Computed values

## SiH2Cl2 adsorbate on a clean bixbyite In2O3(111) slab, 0.56 intact molecules per nm²
r2SCAN+rVV10 results
remark: at best metastable, as a reacted form is lower in r2SCAN+rVV10
shortest H(adsorbate)-In(surface) bond length: 2.00 angstrom
shortest Si(adsorbate)-O(surface) bond length: 1.78 angstrom
maximum change in Si–Cl bond length upon adsorption: 0.140 angstrom
maximum change in Si–H bond length upon adsorption: 0.136 angstrom